GGA-PBEsol gives Ti$_2$Pd$_3$Ag in P4/mmm a bulk elastic modulus of 160 GPa.